{"formula": "SiO2(101) (α-cristobalite, OSiMe3: 2.4 nm⁻², OH: 2.4 nm⁻²)", "case": "C atom (in C5H8O2; bonded to H and 2 C) of reacted acetylacetone (enol) (turned into C6H11O2 (with CH3 from the slab, on Si)), adsorbed at an areal density of 0.61/nm²", "xc": "HSE06 ΔSCF on r²SCAN+rVV10 geometries", "remark": "not checked against measurements; one of several forms of this termination; other products may be lower", "core-level C 1s binding-energy shift (relative to C bonded to H and 2 C in gaseous Hacac) [eV]": -1.73}
{"formula": "Ir(111), with a quarter layer of O in fcc hollows (2×2)", "case": "C atom (in CH3; bonded to 3 H, and to Ir of the surface; one of 2 alike) of reacted GaMe3 (split into CH3Ga (on Ir) and 2 × CH3 (on Ir)), coverage 0.98 per nm²", "xc": "PBEsol ΔSCF on r²SCAN+rVV10 geometries", "remark": "not checked against measurements; other products may be lower", "core-level C 1s binding-energy shift (relative to C bonded to 3 H and Ga in gaseous GaMe3, after adding the adsorbate-free surface's work function) [eV]": -1.15}